When Ge on Y's site in cubic Y2O3 (Ia-3) (charge 0, spin 1/2, on the Y site with 6 O at a mean 2.28 Å, about C3 symmetry, nucleus: Y with 6 O at 2.24 to 2.35 Å, 3.79 Å from the atom with the most spin, mean of 3 alike) is calculated with PBEsol on HSE06 geometries (remark: this charge is never the stable one; the isotropic part lacks core polarization), the isotropic ⁸⁹Y hyperfine coupling a is -6.79 MHz and the axial ⁸⁹Y hyperfine coupling b (A∥ = a + 2b) is -0.69 MHz.